Computed values

Sr2Zn3Ge in Pmm2
functional: HSE06 hybrid DFT
remark: without LO-TO splitting
maximum zone-center phonon frequency (no LO-TO splitting): 208 cm⁻¹